Computed values

## YAl2N3 (space group P-3m1)
PBE results
harmonic average of the effective mass of holes over crystal directions: 0.425 m_0

## SrMnSO2 (space group P4/mmm)
r2SCAN results
calculated band-gap energy: 0.00 eV

## CsRbCr2F10 (space group P21)
r2SCAN results
maximum local spin moment: 1.970 μ_B

## CdZnSSe (space group P3m1)
PET-OMat-S (machine-learned potential) results
formation enthalpy: -0.64 eV per atom

## LaFeSi (space group P4/nmm), uniaxial [110] strain of +0.5%
PBE results
V/N: 20.4 Å³ per atom

## 1T-HfSe2 (space group P-3m1), +1% biaxial strain in the (0001) plane
PBE+D3(BJ) results
remark: without LO-TO splitting
highest-frequency Γ mode without LO–TO splitting: 215 cm^-1

## LiBaLaTeO6 (space group F-43m)
r²SCAN+D4 results
remark: doubtful
harmonic average of the effective mass of holes over crystal directions: 1.299 m_0

## TaNbN2 (space group Amm2), uniaxial [100] strain of +1%
r2SCAN results
largest N–ligand distance in the first coordination shell: 2.239 Å
avg. transverse strain ε_T: -0.181 %

## TaWNbAsP2 (space group Cm)
MACE-MPA-0 (machine-learned potential) results
remark: without LO-TO splitting
highest-frequency Γ mode without LO–TO splitting: 309 cm^-1

## InAlSb2 (space group Cm)
PBEsol results
N(E) within ~0.4 eV of E_F: 0.521 states/eV per atom

## Na2AlBC2 (space group P-6m2), at a pressure of 2 GPa
LAK results
remark: doubtful: the cell isn't fully relaxed
V/N: 12.1 Å³ per atom

## 15R-zinc sulphide (space group R3m)
PBEsol results
total energy with respect to the P63mc structure (form 1): -0.06 meV atom⁻¹

## RbOH (space group P21/m)
LDA results
calculated band-gap energy: 3.31 eV

## HfN (hafnium nitride) (space group P63/mmc)
LDA results
remark: doubtful
⟨v_F⟩: 5.020 10⁵ m/s

## PtS2 (space group Pa-3)
r²SCAN+D3(BJ) results
crystal density: 8.653 g cm⁻³
⟨d_NN⟩: 2.395 Å
a: 5.838 Å
d_min(Pt–any atom): 2.395 Å
measured: PtS2 (P-3m1): density = 7.85 g/cm³ (300 K)

## fergusonite yttrium niobate
HSE06@PBE results
calculated minimum direct band gap: 5.753 eV
measured: band gap = 4.1 eV